Simulation summary

Calculations on Mn_1 on Ir(110) with transition-state theory on RPBE with PBEsol's prefactor (remark: the same calculation in r2SCAN+rVV10 missed its lab check on barriers) yield a site-to-site jump frequency per path along the easiest direction at 25 °C of 140000 s⁻¹, a site-to-site jump frequency per path along the easiest direction at 100 °C of 4e+06 s⁻¹, a site-to-site jump frequency per path along the easiest direction at 250 °C of 1.9e+08 s⁻¹ and a site-to-site jump frequency per path along the easiest direction at 400 °C of 1.6e+09 s⁻¹.
Calculations on a single adatom of Zn on a one-layer-thick MoSe$_2$ sheet with transition-state theory on HSE06//r2SCAN+rVV10 with r2SCAN+rVV10's prefactor (remark: the same calculation in r2SCAN+rVV10 missed its lab check on barriers; only a scale, as the barrier is under 3 kT) yield a site-to-site jump frequency per path along the easiest direction at 25 °C of 6.9e+11 s⁻¹, a site-to-site jump frequency per path along the easiest direction at 100 °C of 7.2e+11 s⁻¹, a site-to-site jump frequency per path along the easiest direction at 250 °C of 7.6e+11 s⁻¹ and a site-to-site jump frequency per path along the easiest direction at 400 °C of 7.8e+11 s⁻¹.
With transition-state theory on RPBE with PBEsol's prefactor, we obtain for an Ir monomer on V(110) (remark: the same calculation in r2SCAN+rVV10 missed its lab check on barriers; the slab's magnetism may be an artefact) a site-to-site jump frequency per path along the easiest direction at 25 °C of 13000 s⁻¹, a site-to-site jump frequency per path along the easiest direction at 100 °C of 540000 s⁻¹, a site-to-site jump frequency per path along the easiest direction at 250 °C of 3.7e+07 s⁻¹ and a site-to-site jump frequency per path along the easiest direction at 400 °C of 3.9e+08 s⁻¹.
With transition-state theory on rev-vdW-DF2 with r2SCAN+rVV10's prefactor, we obtain for an isolated Mn atom on a WSe$_2$ monolayer under 1.5% in-plane biaxial tensile strain (remark: the same calculation in r2SCAN+rVV10 missed its lab check on barriers; a closer site of lower spin may have been missed; only a scale, as the barrier is under 3 kT) a site-to-site jump frequency per path along the easiest direction at 250 °C of 6.5e+11 s⁻¹ and a site-to-site jump frequency per path along the easiest direction at 400 °C of 1.1e+12 s⁻¹.
With transition-state theory on HSE06//r2SCAN+rVV10 with r2SCAN+rVV10's prefactor, we obtain for a single adatom of Fe on a one-layer-thick WS$_2$ sheet (remark: the same calculation in r2SCAN+rVV10 missed its lab check on barriers; assumes that the spin changes freely along the path) a site-to-site jump frequency per path along the easiest direction at 25 °C of 870 s⁻¹, a site-to-site jump frequency per path along the easiest direction at 100 °C of 85000 s⁻¹, a site-to-site jump frequency per path along the easiest direction at 250 °C of 1.6e+07 s⁻¹ and a site-to-site jump frequency per path along the easiest direction at 400 °C of 2.9e+08 s⁻¹.
With transition-state theory on r2SCAN+rVV10 with rev-vdW-DF2's prefactor, we obtain for a single Mn atom adsorbed on clean RuAl(110) (remark: this method missed its lab check on barriers; the program warned about an electronic state; the slab's magnetism may be an artefact) a site-to-site jump frequency per path along the easiest direction at 25 °C of 710 s⁻¹, a site-to-site jump frequency per path along the easiest direction at 100 °C of 68000 s⁻¹, a site-to-site jump frequency per path along the easiest direction at 250 °C of 1.3e+07 s⁻¹ and a site-to-site jump frequency per path along the easiest direction at 400 °C of 2.3e+08 s⁻¹.
With transition-state theory on r2SCAN+rVV10, we obtain for Ag_1 on Mg(0001) (remark: this method missed its lab check on barriers; only a scale, as the barrier is under 3 kT) a site-to-site jump frequency per path along the easiest direction at 25 °C of 5e+11 s⁻¹, a site-to-site jump frequency per path along the easiest direction at 100 °C of 6.1e+11 s⁻¹, a site-to-site jump frequency per path along the easiest direction at 250 °C of 7.6e+11 s⁻¹ and a site-to-site jump frequency per path along the easiest direction at 400 °C of 8.6e+11 s⁻¹.
With transition-state theory on r2SCAN+rVV10 with RPBE's prefactor, we obtain for Os_1 on Fe(100) (remark: this method missed its lab check on barriers) a site-to-site jump frequency per path along the easiest direction at 25 °C of 1.1e-11 s⁻¹, a site-to-site jump frequency per path along the easiest direction at 100 °C of 5.8e-07 s⁻¹, a site-to-site jump frequency per path along the easiest direction at 250 °C of 0.13 s⁻¹ and a site-to-site jump frequency per path along the easiest direction at 400 °C of 120 s⁻¹.
With transition-state theory on PBEsol with r2SCAN+rVV10's prefactor, we obtain for Ga_1 on Ta(110) (remark: the same calculation in r2SCAN+rVV10 missed its lab check on barriers) a site-to-site jump frequency per path along the easiest direction at 25 °C of 870000 s⁻¹, a site-to-site jump frequency per path along the easiest direction at 100 °C of 1.9e+07 s⁻¹, a site-to-site jump frequency per path along the easiest direction at 250 °C of 6.2e+08 s⁻¹ and a site-to-site jump frequency per path along the easiest direction at 400 °C of 4.3e+09 s⁻¹.
With transition-state theory on RPBE with PBEsol's prefactor, we obtain for an adsorbed Mn monomer on compressively strained Ti(0001) (1.5%, biaxial) (remark: not checked against measurements; the adatom is metastable, as it's lower once it enters or rearranges the surface; functionals disagree on its spin; only a scale, as the barrier is under 3 kT) a site-to-site jump frequency per path along the easiest direction at 25 °C of 3.1e+12 s⁻¹, a site-to-site jump frequency per path along the easiest direction at 100 °C of 3.4e+12 s⁻¹, a site-to-site jump frequency per path along the easiest direction at 250 °C of 3.8e+12 s⁻¹ and a site-to-site jump frequency per path along the easiest direction at 400 °C of 4e+12 s⁻¹.
With transition-state theory on r2SCAN+rVV10 with PBEsol's prefactor, we obtain for a single Co adatom on the Ru(0001) surface whose outermost layer is one-quarter Ga (remark: not checked against measurements; the slab's magnetism may be an artefact; the added element's arrangement is assumed) a site-to-site jump frequency per path along the easiest direction at 25 °C of 1.2e+06 s⁻¹, a site-to-site jump frequency per path along the easiest direction at 100 °C of 2.3e+07 s⁻¹, a site-to-site jump frequency per path along the easiest direction at 250 °C of 6.9e+08 s⁻¹ and a site-to-site jump frequency per path along the easiest direction at 400 °C of 4.5e+09 s⁻¹.
With transition-state theory on rev-vdW-DF2 with r2SCAN+rVV10's prefactor, we obtain for one lead atom adsorbed on a 1T-phase PtSe$_2$ monolayer (remark: the same calculation in r2SCAN+rVV10 missed its lab check on barriers) a site-to-site jump frequency per path along the easiest direction at 25 °C of 8.4e+09 s⁻¹ and a site-to-site jump frequency per path along the easiest direction at 100 °C of 2.3e+10 s⁻¹.
Calculations on one gallium atom adsorbed on a 1T-phase SnS$_2$ monolayer with transition-state theory on rev-vdW-DF2 with r2SCAN+rVV10's prefactor (remark: the same calculation in r2SCAN+rVV10 missed its lab check on barriers; only a scale, as the barrier is under 3 kT) yield a site-to-site jump frequency per path along the easiest direction at 400 °C of 1.5e+11 s⁻¹.
With transition-state theory on PBEsol, we obtain for a single Ni adatom on monolayer h-BN under 1.5% of biaxial tension (remark: the same calculation in r2SCAN+rVV10 missed its lab check on barriers; the prefactor is assumed, and may be tenfold off) a site-to-site jump frequency per path along the easiest direction at 25 °C of 2.7e+07 s⁻¹, a site-to-site jump frequency per path along the easiest direction at 100 °C of 4.1e+08 s⁻¹, a site-to-site jump frequency per path along the easiest direction at 250 °C of 9.6e+09 s⁻¹ and a site-to-site jump frequency per path along the easiest direction at 400 °C of 5.9e+10 s⁻¹.
Calculations on Co_1 on Ag(100) with transition-state theory on PBEsol with r2SCAN+rVV10's prefactor (remark: the same calculation in r2SCAN+rVV10 missed its lab check on barriers) yield a site-to-site jump frequency per path along the easiest direction at 25 °C of 0.035 s⁻¹, a site-to-site jump frequency per path along the easiest direction at 100 °C of 23 s⁻¹, a site-to-site jump frequency per path along the easiest direction at 250 °C of 37000 s⁻¹ and a site-to-site jump frequency per path along the easiest direction at 400 °C of 2.2e+06 s⁻¹.
With transition-state theory on RPBE with r2SCAN+rVV10's prefactor, we obtain for a single W adatom on bare WC(0001), ending in W (remark: the same calculation in r2SCAN+rVV10 missed its lab check on barriers) a site-to-site jump frequency per path along the easiest direction at 25 °C of 3700 s⁻¹, a site-to-site jump frequency per path along the easiest direction at 100 °C of 210000 s⁻¹, a site-to-site jump frequency per path along the easiest direction at 250 °C of 2.1e+07 s⁻¹ and a site-to-site jump frequency per path along the easiest direction at 400 °C of 2.7e+08 s⁻¹.
Calculations on a single Ag adatom on bare monoclinic ZrO2(-111) with transition-state theory on PBEsol with r2SCAN+rVV10's prefactor (remark: the same calculation in r2SCAN+rVV10 missed its lab check on barriers) yield a site-to-site jump frequency per path along the easiest direction at 25 °C of 9.4e+07 s⁻¹, a site-to-site jump frequency per path along the easiest direction at 100 °C of 7.7e+08 s⁻¹, a site-to-site jump frequency per path along the easiest direction at 250 °C of 8.4e+09 s⁻¹ and a site-to-site jump frequency per path along the easiest direction at 400 °C of 3.2e+10 s⁻¹.
With transition-state theory on PBEsol with r2SCAN+rVV10's prefactor, we obtain for a single Al atom adsorbed on the W(110) surface at a biaxial tensile strain of 1.5% (remark: not checked against measurements) a site-to-site jump frequency per path along the easiest direction at 25 °C of 1300 s⁻¹, a site-to-site jump frequency per path along the easiest direction at 100 °C of 110000 s⁻¹, a site-to-site jump frequency per path along the easiest direction at 250 °C of 1.7e+07 s⁻¹ and a site-to-site jump frequency per path along the easiest direction at 400 °C of 2.8e+08 s⁻¹.
With transition-state theory on PBEsol, we obtain for Ag_1 on Mo(100) (remark: the same calculation in r2SCAN+rVV10 missed its lab check on barriers) a site-to-site jump frequency per path along the easiest direction at 25 °C of 20000 s⁻¹, a site-to-site jump frequency per path along the easiest direction at 100 °C of 780000 s⁻¹, a site-to-site jump frequency per path along the easiest direction at 250 °C of 5.1e+07 s⁻¹ and a site-to-site jump frequency per path along the easiest direction at 400 °C of 5.2e+08 s⁻¹.
Calculations on a single cobalt adatom on the (111) surface of copper with quarter-monolayer chlorine coverage with transition-state theory on PBEsol (remark: not checked against measurements; the added element's arrangement is assumed; the prefactor is assumed, and may be tenfold off) yield a site-to-site jump frequency per path along the easiest direction at 25 °C of 1.1e+09 s⁻¹, a site-to-site jump frequency per path along the easiest direction at 100 °C of 7.8e+09 s⁻¹, a site-to-site jump frequency per path along the easiest direction at 250 °C of 7.9e+10 s⁻¹ and a site-to-site jump frequency per path along the easiest direction at 400 °C of 3.1e+11 s⁻¹.
Calculations on one cobalt adatom on a 1×1 commensurate ruthenium overlayer two atomic layers thick on Rh(111) with transition-state theory on RPBE with PBEsol's prefactor (remark: not checked against measurements; the added element's arrangement is assumed) yield a site-to-site jump frequency per path along the easiest direction at 25 °C of 1.6e+08 s⁻¹, a site-to-site jump frequency per path along the easiest direction at 100 °C of 1.2e+09 s⁻¹, a site-to-site jump frequency per path along the easiest direction at 250 °C of 1.2e+10 s⁻¹ and a site-to-site jump frequency per path along the easiest direction at 400 °C of 4.1e+10 s⁻¹.
With transition-state theory on RPBE with r2SCAN+rVV10's prefactor, we obtain for a single Ni adatom on TiN(111) with 1 ML of O occupying the sites of the next N layer (remark: the same calculation in r2SCAN+rVV10 missed its lab check on barriers; an idealized termination) a site-to-site jump frequency per path along the easiest direction at 25 °C of 9.4e+07 s⁻¹, a site-to-site jump frequency per path along the easiest direction at 100 °C of 8.5e+08 s⁻¹, a site-to-site jump frequency per path along the easiest direction at 250 °C of 1e+10 s⁻¹ and a site-to-site jump frequency per path along the easiest direction at 400 °C of 4.2e+10 s⁻¹.
Calculations on a single Cr adatom on bare Si(100), with buckled dimers (p(2×2)) with transition-state theory on r2SCAN+rVV10 (remark: this method missed its lab check on barriers; the adatom is metastable, as it's lower once it enters or rearranges the surface; probably depends on the cell's size) yield a site-to-site jump frequency per path along the easiest direction at 25 °C of 160000 s⁻¹, a site-to-site jump frequency per path along the easiest direction at 100 °C of 4.7e+06 s⁻¹, a site-to-site jump frequency per path along the easiest direction at 250 °C of 2.2e+08 s⁻¹ and a site-to-site jump frequency per path along the easiest direction at 400 °C of 1.8e+09 s⁻¹.